DFT results

Gd6WO12 (space group R-3, No. 148) was studied in r2SCAN meta-GGA, where its total magnetic moment per atom equals 0.00 μB per atom.
Within r2SCAN, for the best-conducting or the mean polarisation, NiSbSe (space group P213, No. 198) (remark: above a zero of ε1 at 0.29 eV that is too damped to count) is found to have an energy ħω_pl of the lowest plasma resonance (highest-conductivity or mean polarisation) of 19.16 eV.